crystal	space group	case	functional	remark	formation energy [eV]
InRbS2	I4/mcm	neutral indium interstitial (In_i), 32-atom simulation cell, with respect to the elemental phases	PET-OMat-S (machine-learned potential)	-	2.40
Li6O2ClBr	P4/mmm	neutral chlorine on the bromine site (Cl_Br), 40-atom simulation cell, with respect to the elemental phases	r2SCAN	-	-0.54
Zr3GeO8	I-42m	neutral vacancy on the zirconium sublattice (V_Zr) (4-fold site), 24-atom simulation cell, with respect to the elemental phases	SCAN	doubtful: it includes the strain energy of another functional's geometry	17.02
Ga2In3P3As2	Cm	neutral gallium on the indium site (Ga_In) (next to 1 As and 3 P), 30-atom simulation cell, with respect to the elemental phases	PBEsol	doubtful: it includes the strain energy of another functional's geometry	-0.08
Al3GaCdZnO8	R3m	neutral fluorine interstitial defect (F_i), 28-atom simulation cell, with respect to the elemental phases	r2SCAN+rVV10	doubtful: it includes the strain energy of another functional's geometry	1.17
TaYO4	P2_1	neutral vacancy on the yttrium sublattice (V_Y), 24-atom simulation cell, with respect to the elemental phases	PET-OMat-S (machine-learned potential)	-	12.12
GeSi3	P3m1	neutral silicon on the germanium site (Si_Ge), 36-atom cell, Ge-rich growth conditions	r2SCAN	-	-0.08
Si5C3Ge2	C2	neutral C-on-Ge antisite, 30-atom cell, from the pure elements	SevenNet-l3i5 (machine-learned potential)	-	0.35
Ge5SiN8	I-4	neutral vacancy on the germanium sublattice (V_Ge) (site 1 of 2), 28-atom simulation cell, with respect to the elemental phases	SevenNet-0 (machine-learned potential)	-	8.15
TaHfS2Se2	Pm	neutral vacancy on the sulfur sublattice (V_S) (next to 1 Hf and 2 Ta), 24-atom simulation cell, with respect to the elemental phases	PBE	doubtful: it includes the strain energy of another functional's geometry	2.92
AlGaInAs3	P3m1	neutral indium on the gallium site (In_Ga), 24-atom simulation cell, with respect to the elemental phases	PBE+D4	-	0.28
GaLaMg	P31m	neutral magnesium on the lanthanum site (Mg_La), 27-atom simulation cell, with respect to the elemental phases	PET-OMat-S (machine-learned potential)	-	1.12
Ti5CN4	C2/m	neutral N vacancy (site 1 of 2), 30-atom cell, from the pure elements	PET-OMat-S (machine-learned potential)	-	2.65
W2Nb2S3Se5	P3m1	neutral vacancy on the niobium sublattice (V_Nb) (next to 6 Se), 36-atom simulation cell, with respect to the elemental phases	rev-vdW-DF2	doubtful: it includes the strain energy of another functional's geometry	4.00
cubic double perovskite TaAlSr2O6	-	neutral strontium on the tantalum site (Sr_Ta), 40-atom simulation cell, with respect to the elemental phases	PBE	-	10.85
Ti3TaSi4	Pmmm	neutral nitrogen interstitial defect (N_i), 32-atom simulation cell, with respect to the elemental phases	PBE	-	0.52
1T-HfS2	P-3m1	neutral hafnium interstitial (Hf_i), in-plane strain: -3% biaxial, plane: (0001), cell size: 27 atoms, μ_Hf at the Hf-rich limit	MACE-MPA-0+D3(BJ) (machine-learned potential)	-	-2.10
AlInN2	Pmn2_1	neutral hydrogen interstitial defect (H_i), 32-atom simulation cell, with respect to the elemental phases	PBE	-	1.52
2H-MoSe2	P63/mmc	neutral Mo interstitial, 24-atom cell, Se-rich	PET-OMat-S+D3(BJ) (machine-learned potential)	-	4.27
TiZrN2	R-3m	neutral vacancy on the titanium sublattice (V_Ti), 28-atom simulation cell, with respect to the elemental phases	TPSS	doubtful: it includes the strain energy of another functional's geometry	3.34
GeSi5N8	Pm	neutral N vacancy (site 1 of 8), 28-atom cell, from the pure elements	PET-OMat-S+D3(BJ) (machine-learned potential)	-	4.11
Ti2InC	P63/mmc	neutral C interstitial, 32-atom cell, from the pure elements	r2SCAN	doubtful: it includes the strain energy of another functional's geometry	2.90
SnSiGe2	Pm	neutral silicon interstitial (Si_i), 24-atom simulation cell, with respect to the elemental phases	r2SCAN	-	3.21
TiBaO3	C222_1	neutral titanium on the barium site (Ti_Ba) (site 1 of 2), 30-atom simulation cell, with respect to the elemental phases	PBE	-	2.94
Mo3WSe2Te6	-	neutral vacancy on the molybdenum sublattice (V_Mo) (next to 2 Mo, 1 Se and 5 Te) in a sheet, 24-atom simulation cell, with respect to the elemental phases	vdW-DF-C09	doubtful: it includes the strain energy of another functional's geometry	2.39
NbSiC2	R3m	neutral O interstitial, 28-atom cell, from the pure elements	PBEsol	-	-1.34
L12 AuAg3	Pm-3m	neutral nitrogen interstitial defect (N_i), 32-atom cell, Au-rich growth conditions	PET-OMAD-S (machine-learned potential)	-	3.52
Al2CuAgO4	P-6m2	neutral vacancy on the silver sublattice (V_Ag), 32-atom simulation cell, with respect to the elemental phases	SevenNet-0 (machine-learned potential)	-	0.27
SnPbSSe	R3m	neutral vacancy on the selenium sublattice (V_Se), 28-atom simulation cell, with respect to the elemental phases	PBE	-	2.16
BaMnO3	Pm-3m	neutral Mn vacancy, 40-atom cell, from the pure elements	r2SCAN	doubtful: it includes the strain energy of another functional's geometry	9.03
Al3PAs2	Imm2	neutral vacancy on the aluminum sublattice (V_Al) (next to 2 As and 2 P), 30-atom simulation cell, with respect to the elemental phases	MACE-MPA-0 (machine-learned potential)	-	3.71
GeSi9	I-4m2	neutral germanium on the silicon site (Ge_Si) (site 4 of 5), 50-atom cell, Ge-rich growth conditions	PBE	doubtful: it includes the strain energy of another functional's geometry	0.12